Crystal	System	Theory	Remark	ΔE(quintet → triplet) excluding zero-point energy [eV]
gaseous ReO⁺	quintet, cation of: rhenium monoxide	B2GP-PLYP-D3(BJ)//ωB97X-D3(BJ)	a ground state's spin is unsure	-0.37